Within optB86b-vdW on r²SCAN geometries, nitrogen-site rhodium in titanium mononitride (TiN) [Fm3̄m] (chemical potentials bounded by the elemental phases or spontaneous vacancy formation, competing compounds not considered) (remark: not checked against measurements) is found to have a dissolution energy of Rh from bulk Rh (Ti-rich) of 3.94 eV and a dissolution energy of Rh from bulk Rh (N-rich) of 6.45 eV.
Within DFT-r2SCAN, an O atom (bonded to 4 In; 3.33 Å from the defect) at interstitial H (charge +1; as a hydroxyl; nearest metals In at 2.5 Å, In at 2.5 Å, In at 2.6 Å, In at 3.1 Å and Ga at 3.3 Å) in amorphous In-Ga-Zn oxide (In:Ga:Zn = 3:2:1) (remark: not checked against measurements; a learned potential made the glass; without the cell's charged background, about 0.2 eV higher per unit of positive charge; with the core hole its sign may differ) is found to have an initial-state contribution to the O 1s binding energy shift from the average over O atoms in the defect-free film of 0.07 eV and an initial-state ΔBE(O 1s) vs. the same atom without the defect of 0.15 eV.
An ordered monolayer of the amine C10H6F17N (R-NH2 → RNH2*, R = 1H,1H,2H,2H-perfluorodecyl) on bare Al(111) surface (areal density 2.42 nm⁻², 1-molecule supercell) was studied in BEEF-vdW on rev-vdW-DF2 geometries (remark: not checked against measurements; a thicker slab binds a little more weakly), where its energy of reaction per attached molecule starting from the unfunctionalised substrate and the gas (negative if downhill) equals -1.37 eV.
SiMe3(NMe2) adsorbed on InP(100)-(2×2), ending in P dimers with one H each (coverage 0.72 per nm², intact) was studied in ωB97M-V//r²SCAN+rVV10 (remark: not checked against measurements), where its energy of adsorption, negative when adsorption is favorable equals -0.74 eV.
An In atom (with a share of the trapped electrons; neighbours O at 2.10, 2.10, 2.44 and 2.47 Å; nearest metal Ga at 2.66 Å; 1.86 Å from the defect) at an O vacancy (charge 0; the missing O was bonded to 1 In and 2 Ga; nearest metals Ga at 1.6 Å, In at 1.9 Å, Ga at 2.4 Å, Zn at 2.8 Å and In at 3.6 Å) in amorphous 1:2:1 indium-gallium-zinc oxide was studied in DFT-r2SCAN (remark: such values missed their lab check, which had only other elements; a learned potential made the glass), where its ¹¹⁵In quadrupolar coupling constant C_Q equals 338 MHz and its electric-field-gradient (EFG) asymmetry η equals 0.83.
An ordered monolayer of the amine C6H7N (R-NH2 → RNH2*, R = phenyl) on uncoated rutile-phase TiO₂(110) (areal density 2.61 nm⁻², 1-molecule supercell) was studied in r²SCAN+rVV10 on rev-vdW-DF2 geometries (remark: this kind of calculation missed its lab check; sensitive to the slab's thickness; such changes were mostly too negative), where its coating-induced vacuum level shift without band bending equals -1.45 eV.
(Ca, Zr) co-substituted perovskite SrTiO₃ (1 Ca on Sr sites and 1 Zr on Ti sites per 8 formula units) (one SQS supercell relaxed to zero stress, P1 symmetry, apc ≤ bpc ≤ cpc, monodomain, fixed-strain response at T = 0 K) was studied in DFT (LDA) (remark: the same calculation in r2SCAN+rVV10 missed its lab check; the perovskite cell's tilts and polarity may come from its cation order; seems to include a switch that may be irreversible; the cell is polar, so this may be a frozen ferroelectric's response; omits the quantum motion that keeps real SrTiO3 non-polar), where its relative permittivity εr in the b direction from the D–E chord between ±1 MV/cm equals 183, its induced polarisation along the b axis at 1 MV/cm, in the stiffer sense equals 10.10 μC/cm2, its stored energy density U under an electric field of 1 MV/cm in the less polarizable sense along b equals 4.14 J/cm³, its b-axis polarisation at 1 MV/cm relative to zero field (softer sense) equals 22.05 μC/cm2 and its stored energy density U under an electric field of 1 MV/cm in the more polarizable sense along b equals 6.84 J/cm³.
Within HSE06 on r²SCAN geometries, an added Ir atom in a-HfAl₂O₅ (charge state q = +1, arithmetic mean over cells) (remark: not checked against measurements; a learned potential made the glass; may be too low, as a lower state was found; a lower path may be missing; an electronic state is unsure) is found to have a barrier to diffuse 10 Å from its lowest-energy site of 4.19 eV.
layered hexagonal (held flat) GaN with Ca on 16.7% of the cation sites and Hf on 16.7% of the cation sites (clamped to the wurtzite phase's (0001) plane at 0% biaxial strain, one quasi-random Ga32Ca8Hf8N48 cell) was studied in HSE06 on r²SCAN+rVV10 geometries (remark: not checked against measurements), where its valence band offset (this phase's VBM minus the wurtzite film's, aligned on the anions) equals 0.01 eV and its conduction band offset (this phase's CBM minus the wurtzite film's, aligned on the anions) equals 0.26 eV.
A vacancy of B in BN [F-43m] (net spin 3 μB at charge 0 and 2 μB at charge -1) was studied in r²SCAN + one-dimensional multiphonon theory with HSE06 coupling (remark: other routes probably dominate; such values missed their lab check badly, and real capture can be far faster), where its direct MPE hole capture cross section at 300 K (initial charge -1) equals 6.4e-18 cm².
Within RPBE//rev-vdW-DF2, the elementary step *SiH₃N(CH₃)₂ → *SiH₂N(CH₃)₂ + *H on Si-terminated C54-TiSi₂(111) in the presence of 4.4 preadsorbed CH₃CH(CH₃)O per nm² (1.36 nm² surface supercell) (remark: the layer has a lower arrangement that the search missed; the surface itself rearranges; counts from the reactant's rearranged layer; the top may be too high, as its layer is in a higher form than the reactant's; the search may have missed a lower arrangement of the layer) is found to have a transition-state energy referenced to the vapor-phase reactant of 3.14 eV.
Within DFT-HSE06, calcium-site yttrium adjacent to a vacant fluorine site in calcium difluoride (CaF₂) [Fm3̄m] (ground-state configuration in each charge state) (remark: the supercell may bias an open shell's anisotropy; not checked against measurements) is found to have a Fermi level above EV at which the stable charge state changes between 0 and -1, for a hydrostatic volume change of -1.5% of 9.148 eV, a Fermi level above EV at which the stable charge state changes between 0 and -1, for a hydrostatic volume change of +1.5% of 9.044 eV, an ε(0/-1) − E_VBM at -2% (001) biaxial strain, lowest-energy orientation of 9.123 eV, an ε(0/-1) − E_VBM at +2% (001) biaxial strain, lowest-energy orientation of 8.870 eV, a defect level E(0/-1) − Ev in the most stable orientation, uniaxially stressed along [110] to -1% strain of 9.101 eV and a defect level E(0/-1) − Ev in the most stable orientation, uniaxially stressed along [110] to +1% strain of 9.069 eV.
Within r²SCAN on r²SCAN+rVV10 geometries, 2H-WS₂ (P63/mmc) substitutionally doped with fluorine to 7.7×10²⁰ cm⁻³ (2.08% of the sulfur sites) (bulk van der Waals crystal, ordered neutral dopants, lattice fixed at undoped-host r2SCAN+rVV10 values, m (Cs) site, without spin-orbit coupling) (remark: not checked against measurements; another form is close in energy, and other methods may prefer it) is found to have an energy of the conduction valley at 0.25 along K→H above the CBM, undoped host of 0.169 eV and a doping-induced change in the energy of the electron valley at 0.25 along the K→H line above the conduction band edge of 0.013 eV.
Within DD-r²SCAN, lanthanum-site calcium in rhombohedral lanthanum aluminum oxide (spin magnetic moments of 1 and 0 μB in charge states 0 and -1, respectively) is found to have a (0/−) CTL above the VBM of 0.68 eV and a (0/−) CTL below the CBM of 5.57 eV.
Within DFT-r2SCAN, an extra Cl atom in amorphous Al60Ti40 (in one cell, at the most stable site, with nearby atoms Ti 2.34, Ti 2.34, Ti 2.45, Ti 2.63, Al 2.66 Å away) (remark: a most stable site has a host atom moved to another place, and a lower one may have been missed; a learned potential made the glass) is found to have a Cl net atomic charge (Bader partitioning) of -1.00 e, a partial atomic volume Ω_Cl (rough estimate) of 20.6 Å³, a ΔM_cell on adding Cl of -1.70 μB and a greatest distance moved by a host atom (one of the aluminum atoms) of 2.05 angstrom.
Within DFT-HSE06, gallium-site titanium in monoclinic gallia (charge 0, spin 1/2, on the Ga site with 6 O at a mean 2.00 Å, about Cs symmetry, nucleus: Ga with 4 O at 1.82 to 1.86 Å, 3.32 Å from the atom with the most spin, mean of 2 alike) (remark: rough, as it's sensitive to the k-mesh; the isotropic part lacks core polarization) is found to have a ⁶⁹Ga isotropic hyperfine coupling of 42.7 MHz and a ⁶⁹Ga anisotropic hyperfine parameter b (A∥ = a + 2b) of 1.36 MHz.
Within LAK on r²SCAN geometries, GaAs (F-43m) with Hf on 3.12% of the Ga sites (6.9×10²⁰ cm⁻³) (periodic array of neutral dopants, at the undoped r2SCAN lattice, no spin-orbit coupling) (remark: the same calculation in HSE06 missed its lab check) is found to have a computed doping-induced band gap change between the host-like band edges of 0.130 eV.
La-doped t-Hf₀.₅Zr₀.₅O₂ (P42/nmc) with 6.25% cation substitution, 1.56% charge-compensating and 3.12% uncompensated O vacancies per O site (fully relaxed, single Hf₁₅Zr₁₅La₂O₆₁ SQS) was studied in r²SCAN+rVV10 (remark: the tetragonal cell is distorted, and is tetragonal only on average), where its average bond length of La equals 2.427 angstrom, its average bond length of Hf equals 2.128 angstrom and its average bond length of Zr equals 2.156 angstrom.
Within DFT (LDA), AcBbA BcCaB-stacked bilayer In₂S₃ (α-In₂Se₃ structure) with the tetrahedral sides facing each other (biaxial strain of +4%, stacking sequence read from the bottom up, capital letters denote anions) (remark: not checked against measurements) is found to have an energy of the valence band top measured from the vacuum level above of -7.187 eV and a conduction band edge Ec relative to the vacuum level on the upper side of -6.508 eV.
Argon trapped by the nitrogen vacancy in zirconium mononitride (ZrN) [Fm3̄m] (6 Zr and 12 N around the argon atom) was studied in DFT-r2SCAN, where its shortest Ar-Zr interatomic distance equals 2.58 angstrom, its shortest Ar-N interatomic distance equals 3.24 angstrom and its distance from Ar to the nearest ideal N lattice site (vacant) equals 0.00 angstrom.
The band of the C-H stretch of CH3 bonded to C (the higher in wavenumber of 2 such; one mode per cell) at the reacting site after the step AlMe2(OiPr) → AlMe(OiPr)* + Me* on bare Ru(0001) (1.0 nm² cell) was studied in DFT-PBEsol (remark: the product may have lower forms), where its average length of the stretching bonds equals 1.104 angstrom.
Within r²SCAN+rVV10, single B atom on free-standing 1H-WSe₂ (monolayer), two Se vacancies, one per face, at the shortest possible distance (at the penetration transition state) (remark: bonds of the sheet break open) is found to have a net spin magnetic moment μs of 1 μB.
Within ωB97M-V//ωB97X-D3(BJ), gaseous NbCl5(NCMe) (name: (acetonitrile)pentachloroniobium) is found to have a Cl(3p) character of the hole left by vertical ionisation of 100 % and a root-mean-square radius of the orbital emptied on vertical ionisation of 2.4 angstrom.
Within r²SCAN+rVV10, the reaction Si-O + CH3OH → Si-OCH3 + H-O of one molecule with one Si-O bond in low-k organosilicate glass (SiCOH) with a 1:1 CH3:Si ratio (Si₂₂C₂₂O₃₃H₆₆ supercell) (TS structure, for one Si–O bond (1.64 Å, Si–O–Si angle 127°) chosen for a low-lying TS, with 3 O and 1 C around the attacked Si and 2 Si around the leaving O) (remark: the glass is a bond-switching model) is found to have an imaginary frequency ν‡ with the rest of the glass network frozen of 58 cm⁻¹, a Si–O distance for the scissile bond (attacked to departing atom) of 1.92 angstrom, a distance from the molecule-derived O to the attacked Si site of 1.85 angstrom, a d(O_molecule–H_transferred) of 1.53 angstrom and a distance of the transferred hydrogen atom from the leaving oxygen atom of 1.03 angstrom.
Within DFT-PBEsol, Ba₅Zr₄O₁₃ in the Ruddlesden-Popper structure (stress-free, space group C2/c, the ideal Ruddlesden-Popper cell's axes a ≤ b, single domain at 0 K and fixed strain) (remark: not checked against measurements; its symmetry isn't settled) is found to have a relative permittivity εr in the b direction from the D–E chord between ±1 MV/cm of 54.5, a ΔPb from 0 to 1 MV/cm (E ∥ b) of 4.74 μC/cm2 and a charged energy density for a b-axis field of 1 MV/cm of 2.37 J/cm³.
Within HISS, silicon-site scandium adjacent to a vacant silicon site in 4H-carborundum (both on k sites of Si, spin moment 2 μB in charge state -1 and 3 μB in charge state -2, metastable in charge state -2) (remark: the same atoms are lower as another defect; the spin is unsure; the pair isn't bound at some charges; this method missed its lab check) is found to have a (−/2−) CTL above the VBM of 2.13 eV and a (−/2−) CTL below the CBM of 1.55 eV.
Within harmonic transition-state theory on r²SCAN+rVV10//rev-vdW-DF2, the reaction SiH₃Cl* → SiH₂Cl* + H* on Si-terminated PtSi(011) (axes b < a < c) precovered with 6.3 Cl per nm² (1.58 nm² surface supercell) (remark: the same calculation in rev-vdW-DF2 missed its lab check on clean surfaces' barriers) is found to have a log10 of the forward rate constant in s⁻¹ at 200 °C of 4.1, a log10 of the forward rate constant in s⁻¹ at 300 °C of 5.3, a log10 of the forward rate constant in s⁻¹ at 400 °C of 6.2 and a log10 γ (reaction probability per gas-phase collision with the surface, no blocking by the layer, 300 °C) of -8.1.
Within r²SCAN-D4/SMD//B3LYP-D4, the aqueous cleavage of the Ge-Ge bond of GeH3-GeH3 (a cluster model of germanium) by NH2O⁻ (3 further explicit waters, etchant at 1 mol/L, direct path with no adduct) (remark: this method missed its lab check; the vibrations don't confirm a saddle) is found to have a G_rel of the first TS (Ge-O forming, Ge-Ge breaking) at 25 °C, referenced to the free reactants of 92.5 kJ mol⁻¹.
Within r²SCAN+rVV10, O-deficient orthorhombic Pca2_1 ZrO₂ with uncompensated vacancies on 1.56% of the O sites ((111) film at +2% biaxial strain, Zr32O63 cell, lowest unconstrained path found for polarization reversal in 32 formula units) (remark: not checked against measurements; the saddle is unconfirmed; a path that begins at a vacancy wasn't tried) is found to have a polarization reversal barrier of 16.9 meV per formula unit.
Within ωB97M-V/SMD//B3LYP-D4, the In(OH)₂(H₂O)-OSi(OH)₃ cluster (model of a silicate of In) at the second transition state of aqueous In-O cleavage by HCl (3 further explicit waters, etchant at 1 mol/L, its parts already together, a path on which the metal first binds the new group; at this point: 2 H transfers) is found to have a WBI of the In–O bond to the leaving group of 0.28, an IAO net charge q(In) of the central atom of 1.46 e and an IAO charge on the leaving O of -0.92 e.
The removal of one surface atom as AuCl3(g) on initially bare Au(111), after adsorbing 6.9 Cl per nm² (0.87 nm² cell) was studied in rev-vdW-DF2//r²SCAN+rVV10 (remark: not checked against measurements; a rebuilt layer, which a real surface needn't reach; an upper bound), where its E_rem, lowest value among the sites found, any ligands sourced from the surface equals 3.21 eV.
Within LAK on r²SCAN geometries, an O atom (bonded to 2 In and 1 Ga; 3.57 Å from the defect) at an O vacancy (charge +2; the missing O was bonded to 3 In and 1 Ga; nearest metals In at 1.9 Å, In at 2.2 Å, Ga at 2.4 Å, In at 2.6 Å and In at 3.3 Å) in amorphous indium gallium oxide with an atomic In:Ga ratio of 3:1 (remark: such values missed their lab check; a learned potential made the glass) is found to have a C_Q(¹⁷O) of 3.68 MHz.